compound; symmetry; method; result
CsCo₂RhCl₈; R3̄, rhombohedral; r²SCAN+U+rVV10 shifted to the HSE06 gap; "refractive index at long wavelengths 1.96; electronic permittivity 3.84; refractive index at 589 nm 2.05; birefringence at long wavelengths 0.001; birefringence at 589 nm 0.001; Abbe number 13"
ThU₄O₁₀; C2, monoclinic; r²SCAN+U; magnetisation 0.45 T
AgCuF₃; P1̄, triclinic; hybrid DFT (HSE06); calculated band gap 3.78 eV
Ni3Pd7; C2/m; DFT (r2SCAN); nearest neighbours (Ni–Pd) 2.58 Å